Computed values

1. CsKLi2ZrSe4 (P2): PET-OMAD-S (machine-learned potential) atomic volume 29.7 Å³/atom